compound, space group, functional, calculated band gap Eg [eV]
GdBiCr2O8, "Imm2, orthorhombic", r2SCAN+U, 0.31
Ag8FeSb7S8, Cm, HSE06, 0.11
Gd3BiMo6O24, "P1, triclinic", HSE06, 4.16
Na5BrCl4, "R-3m, rhombohedral", r2SCAN, 5.05